[r²SCAN+U] perovskite MnSnO3 (space group Pnma, #62): electron effective mass along b = 0.28 m_0, electron effective mass along the c axis = 0.30 m_0, effective mass of electrons along the crystallographic a axis = 0.31 m_0
[r2SCAN meta-GGA] Y5ZnGa2 (space group I4/mcm, #140): Ga 4p electron count per atom (filled states) = 2.6, centroid of the occupied Ga 4p PDOS (EF = 0) = -1.80 eV
[r2SCAN meta-GGA] Pd2In2Sn (space group Pmmn, #59): plasma frequency ωp = 5.79 eV, square root of the mean-square Fermi velocity = 9.68 ×10⁵ m/s, resistivity–mean free path product (ρλ) = 14.7 ×10⁻¹⁶ Ω m², minimum plasma frequency = 4.60 eV, ħω_p (max) = 6.32 eV, product of bulk resistivity and mean free path (ρ0λ) along the optimal axis = 12.4 ×10⁻¹⁶ Ω m²
[r2SCAN meta-GGA] Sr8Co3N8 (space group C2/m, #12): calculated derivative of the smallest direct gap with respect to ln V = 2.80 eV, logarithmic volume derivative of the magnetic moment = 1.02, bulk modulus = 58.2 GPa
[r²SCAN+rVV10] S2Cl2 (space group Fdd2, #43): S 3p electron count per atom (filled states) = 3.8, Cl 3p electron count per atom (filled states) = 5.2, occupied Cl 3p band center relative to the valence band maximum = -2.49 eV
[r²SCAN + spin-orbit coupling] C12H9InO6 (space group Pmc21): energy separation of the spin-split valence bands = 0.00 meV, conduction-band spin splitting = 0.00 meV
[r2SCAN meta-GGA] AgSnNb2S4 (space group P-3m1, #164): imaginary part of the dielectric constant due to interband transitions at 0.5 eV = 5.5, imaginary part of the dielectric constant due to interband transitions at 0.75 eV = 3.9, imaginary part of the dielectric constant due to interband transitions at 1 eV = 8.2, imaginary part of the dielectric constant due to interband transitions at 1.25 eV = 13, imaginary part of the dielectric constant due to interband transitions at 1.5 eV = 12, imaginary part of the dielectric constant due to interband transitions at 2 eV = 10
[r2SCAN meta-GGA] Ti5Ga3 (space group I4/mcm, #140): Ti 3d electron count per atom (filled states) = 2.9, centroid of the occupied Ti 3d PDOS (EF = 0) = -1.40 eV, Ga 4s electron count per atom (filled states) = 1.2, centroid of the occupied Ga 4s PDOS (EF = 0) = -6.79 eV, Ga 4p electron count per atom (filled states) = 2.7, centroid of the occupied Ga 4p PDOS (EF = 0) = -2.42 eV
[r2SCAN meta-GGA] BaZn2Sn2O7 (space group I4/mmm, #139): hole effective mass mh* in the (001) plane = 1.1 m_0, c-axis hole mass mh,c = 36 m_0
[r²SCAN+U] FeAsO4 (space group Pmn2_1, #31): Néel transition temperature = 136 K, mean-field transition temperature TMF = 226 K, TCW = -312 K, energy span of the magnon dispersion = 26 meV, speed of the fastest magnons = 11 km s⁻¹, lowest spin-wave speed c_min = 5.2 km s⁻¹
[r2SCAN meta-GGA] Na2CuAuF8 (space group P-1): distance to the convex hull = 35 meV/atom, atomization energy per atom = 3.37 eV/atom, ρ = 4.60 g cm⁻³, E_form (SOC) = -2.009 eV/atom
[r2SCAN meta-GGA] BaCuIn2 (space group Cmcm): g(EF) = 0.42 per eV per atom